Computed values

## indium orthoarsenate (InAsO$_4$) (space group Pbcn)
r2SCAN meta-GGA results
magnetic moment per atom: 0.00 μB/atom

## Na$_4$LiCu$_5$O$_6$F$_2$ (space group P2$_1$/m)
r2SCAN+U results
remark: the magnetic order is undecided
magnetic moment per atom: 0.11 μB/atom